DFT results

YTiOF5 [No. 107] | DD-r²SCANH with spin-orbit coupling | computed E_gap 8.93 eV
Ti20Ge9Sb3 [No. 6] | r2SCAN | elastic shear modulus 70 GPa | Young's modulus (Y) 178 GPa
Cd3SeS2 [No. 43] | r²SCAN+rVV10 | static k value 9.3
RbCuTeS3 [Pbca] | r²SCAN+rVV10 | formation energy from the elements -0.54 eV/atom